Computed values

At the PBE level, rhombohedral YMn2O4 in R-3m, #166 shows a formation enthalpy of -2.1 eV/atom.
At the PBE level, orthorhombic BaSrZr2O6 in Amm2, #38 (started as Amm2) shows a formation enthalpy of -3.3 eV/atom.